Computed values

HSE06 run on Cu2InGaSe2Te2 (space group C2) finished: calculated largest energy gap near the Fermi level = 1.041 eV, calculated E_gap (HOMO-LUMO) = 1.041 eV
r²SCAN run on monoclinic Ta4Nb4HfTiC10 (space group P2/m, monoclinic) finished: formation energy from the elements = -0.8 eV/atom
PBEsol+DMFT run on rhombohedral Fe3Pt(0001) slab (space group R-3m, rhombohedral), thickness t = 4.3 Å finished: largest long-lived d-shell local moment in the paramagnetic state = 2.795 Bohr magnetons, maximum equal-time d-shell moment = 2.930 Bohr magnetons
HSE06 run on CrCu8 (space group I4/mmm), (100) surface, 7.6 Å film (remark: doubtful: the result may have an error that comes from the set-up or the analysis) finished: highest spin magnetic moment among all atomic sites = 3.809 Bohr magnetons
OFR2 run on hexagonal MoSi2C3 (space group P6_3mc, hexagonal), P atom occupying a C lattice site (next to 3 Mo and 1 Si), 1/24 substitution (remark: doubtful: it includes the strain energy of another functional's geometry) finished: ΔE_sub = -0.2 eV
HSEsol run on tetragonal In2AlNAs2(100) slab (space group I-4m2, tetragonal), thickness t = 4.0 Å finished: EA = 4.0 eV
PBEsol run on LaYO3 (space group Pmn21) finished: formation energy from the elements = -3.5 eV/atom
r²SCAN run on TiRu2Ni3Al4, (110)-oriented slab, about 8 Å thick, with platinum in place of the outermost aluminum finished: DOS near EF (about ±0.2 eV) = 0.747 states/eV per atom
HSE06 run on TiWMoAl (space group F-43m), (110) surface, 8.8 Å film (remark: doubtful: it includes the strain energy of another functional's geometry) finished: surface formation energy = 2.3 J m-2
rev-vdW-DF2 run on rhombohedral Ag2TeCl6 (space group R-3, rhombohedral), freestanding sheet, 1 layer thick (remark: doubtful) finished: mh* (harmonic average over directions) = 2.397 m_e
PBEsol run on trigonal Si6Ge5C (space group P31m, trigonal) finished: vt (polycrystal) = 4.023 km s⁻¹, Debye temperature from elastic constants = 496.5 K
HSE12s run on tetragonal HfPd6Ag (space group P4/mmm, tetragonal) finished: DOS near EF (about ±0.4 eV) = 0.470 states/eV per atom
r²SCAN+rVV10 run on trigonal CaAlSiH(11-20) slab (space group P3m1, trigonal), thickness t = 4.1 Å finished: valence band maximum below the vacuum level = 4.1 eV
r²SCAN run on monoclinic CaAgGa4 (space group C2/m, monoclinic) finished: a-axis length = 9.676 Å, cell parameter along the b axis = 6.218 Å, lattice parameter c = 8.130 Å, crystal density = 5.991 g/cm^3, average nearest-neighbor distance ⟨dNN⟩ = 2.654 Å, lattice parameter β (conventional cell) = 104.6 degrees
PBEsol run on tetragonal AgCu2MnSe4 (space group I-42m, tetragonal), Pb atom occupying an Ag lattice site, 1/4 substitution finished: a-axis length = 5.661 Å, lattice parameter c = 10.78 Å, average nearest-neighbor distance at the 4-coordinate dopant site = 2.793 Å, volumetric strain based on volume per atom = 2.415 %
HSE06 run on monoclinic Sn4S3SeTe4 (space group Cm, monoclinic), neutral Se-site vacancy, 48-atom cell, chemical potentials of the pure elements (remark: doubtful: it includes the strain energy of another functional's geometry) finished: E_form = 0.8 eV